ZnHfN2 [P3m1], species: N2; r2SCAN meta-GGA; energy cost of N<sub>2</sub> loss: 0.98 eV per molecule; first-step weight loss due to N<sub>2</sub> release: 3.4 %